Within r2SCAN meta-GGA, Pd7Y3Ge2 (space group I4/mmm) is found to have an unscreened free-carrier plasma energy ħω_p of 3.56 eV, a minimum unscreened plasma energy over polarizations of 3.06 eV, a lowest bulk plasmon energy of 11.96 eV, a solar absorptance α_s (opaque) of 46 %, a luminous transmittance T_lum for a 10 nm thin film of 24 % and a hyperbolic spectral bandwidth Δ(ħω) of 0.00 eV.

Within r2SCAN meta-GGA, NiCoY2Ge4 (space group Amm2) is found to have an unscreened free-carrier plasma energy ħω_p of 4.51 eV, a minimum unscreened plasma energy over polarizations of 2.74 eV, a lowest bulk plasmon energy of 16.37 eV, a solar absorptance α_s (opaque) of 46 %, a luminous transmittance T_lum for a 10 nm thin film of 31 % and a hyperbolic spectral bandwidth Δ(ħω) of 0.00 eV.

ZnAgHf2 (space group P4mm) was studied in r2SCAN meta-GGA, where its unscreened free-carrier plasma energy ħω_p equals 3.68 eV, its minimum unscreened plasma energy over polarizations equals 3.30 eV, its lowest bulk plasmon energy equals 13.85 eV, its solar absorptance α_s (opaque) equals 42 %, its luminous transmittance T_lum for a 10 nm thin film equals 18 % and its hyperbolic spectral bandwidth Δ(ħω) equals 0.00 eV.

AlFeCrV (space group F-43m) was studied in r2SCAN meta-GGA, where its unscreened free-carrier plasma energy ħω_p equals 2.69 eV, its lowest bulk plasmon energy equals 17.26 eV, its solar absorptance α_s (opaque) equals 46 %, its luminous transmittance T_lum for a 10 nm thin film equals 15 % and its average interband contribution to Im(ε) in the 800–2500 nm range equals 23.

Within r2SCAN meta-GGA, La2PtSi (space group P21/m) is found to have an unscreened free-carrier plasma energy ħω_p of 2.44 eV, a minimum unscreened plasma energy over polarizations of 2.18 eV, a lowest bulk plasmon energy of 12.82 eV, a solar absorptance α_s (opaque) of 49 %, a luminous transmittance T_lum for a 10 nm thin film of 31 % and a hyperbolic spectral bandwidth Δ(ħω) of 0.00 eV.

Mg6Zn7 (space group R-3m) was studied in r2SCAN meta-GGA, where its unscreened free-carrier plasma energy ħω_p equals 6.16 eV, its minimum unscreened plasma energy over polarizations equals 5.80 eV, its lowest bulk plasmon energy equals 11.87 eV, its quasi-static Q_LSPR (−ε_1/ε_2) at 633 nm equals 1.4, its solar absorptance α_s (opaque) equals 17 % and its luminous transmittance T_lum for a 10 nm thin film equals 13 %.

Within r2SCAN meta-GGA, Mg2PdAg5 (space group Pbam) is found to have an unscreened free-carrier plasma energy ħω_p of 6.86 eV, a minimum unscreened plasma energy over polarizations of 6.50 eV, a lowest bulk plasmon energy of 7.54 eV, a quasi-static Q_LSPR (−ε_1/ε_2) at 633 nm of 3.2, a solar absorptance α_s (opaque) of 18 % and a luminous transmittance T_lum for a 10 nm thin film of 54 %.

Within r²SCAN+rVV10, Sn4SbTe2Se (space group P2/m) is found to have an unscreened free-carrier plasma energy ħω_p of 4.46 eV, a minimum unscreened plasma energy over polarizations of 4.37 eV, a lowest bulk plasmon energy of 15.01 eV, a quasi-static Q_LSPR (−ε_1/ε_2) at 633 nm of 0.46, a solar absorptance α_s (opaque) of 32 % and a luminous transmittance T_lum for a 10 nm thin film of 11 %.

Within r2SCAN meta-GGA, GaAu2Cu3 (space group Cmmm) is found to have an unscreened free-carrier plasma energy ħω_p of 7.67 eV, a minimum unscreened plasma energy over polarizations of 7.43 eV, a quasi-static Q_LSPR (−ε_1/ε_2) at 633 nm of 2.0, a solar absorptance α_s (opaque) of 22 %, a luminous transmittance T_lum for a 10 nm thin film of 41 % and a hyperbolic spectral bandwidth Δ(ħω) of 0.00 eV.

Within r2SCAN meta-GGA, Pd12Ga3Al (space group P4/mmm) is found to have an unscreened free-carrier plasma energy ħω_p of 4.67 eV, a minimum unscreened plasma energy over polarizations of 4.33 eV, a quasi-static Q_LSPR (−ε_1/ε_2) at 633 nm of 0.06, a solar absorptance α_s (opaque) of 38 %, a luminous transmittance T_lum for a 10 nm thin film of 14 % and a hyperbolic spectral bandwidth Δ(ħω) of 0.00 eV.

Within r2SCAN meta-GGA, Ba2SrPt2 (space group P4/mbm) is found to have an unscreened free-carrier plasma energy ħω_p of 1.96 eV, a minimum unscreened plasma energy over polarizations of 1.84 eV, a lowest bulk plasmon energy of 7.21 eV, a solar absorptance α_s (opaque) of 57 %, a luminous transmittance T_lum for a 10 nm thin film of 39 % and a hyperbolic spectral bandwidth Δ(ħω) of 0.00 eV.

Within r2SCAN meta-GGA, IrFeY (space group Imma) is found to have an unscreened free-carrier plasma energy ħω_p of 3.91 eV, a minimum unscreened plasma energy over polarizations of 3.81 eV, a lowest bulk plasmon energy of 13.53 eV, a solar absorptance α_s (opaque) of 42 %, a luminous transmittance T_lum for a 10 nm thin film of 21 % and a hyperbolic spectral bandwidth Δ(ħω) of 0.00 eV.

ScRh2Ga3 (space group Cmcm) was studied in r2SCAN meta-GGA, where its unscreened free-carrier plasma energy ħω_p equals 4.39 eV, its minimum unscreened plasma energy over polarizations equals 3.49 eV, its lowest bulk plasmon energy equals 14.38 eV, its quasi-static Q_LSPR (−ε_1/ε_2) at 633 nm equals 0.35, its solar absorptance α_s (opaque) equals 42 % and its luminous transmittance T_lum for a 10 nm thin film equals 33 %.

Within r2SCAN meta-GGA, Al12Mg16Y (space group I-43m) is found to have an unscreened free-carrier plasma energy ħω_p of 4.02 eV, a lowest bulk plasmon energy of 13.14 eV, a quasi-static Q_LSPR (−ε_1/ε_2) at 633 nm of 1.2, a solar absorptance α_s (opaque) of 20 %, a luminous transmittance T_lum for a 10 nm thin film of 13 % and an average interband contribution to Im(ε) in the 800–2500 nm range of 75.

Within r2SCAN meta-GGA, BiAu2Pd6 (space group C2/m) is found to have an unscreened free-carrier plasma energy ħω_p of 3.51 eV, a minimum unscreened plasma energy over polarizations of 3.24 eV, a quasi-static Q_LSPR (−ε_1/ε_2) at 633 nm of 0.57, a solar absorptance α_s (opaque) of 33 %, a luminous transmittance T_lum for a 10 nm thin film of 23 % and a hyperbolic spectral bandwidth Δ(ħω) of 0.00 eV.

Within r2SCAN meta-GGA, W6Ta5Hf (space group Immm) is found to have an unscreened free-carrier plasma energy ħω_p of 6.95 eV, a minimum unscreened plasma energy over polarizations of 6.60 eV, a lowest bulk plasmon energy of 23.73 eV, a quasi-static Q_LSPR (−ε_1/ε_2) at 633 nm of 0.20, a solar absorptance α_s (opaque) of 35 % and a luminous transmittance T_lum for a 10 nm thin film of 31 %.